| formula | space group | theory | volume [Å³ per atom] |
|---|---|---|---|
| BaCoAsO6 | P312 | r2SCAN+rVV10 | 13.2 |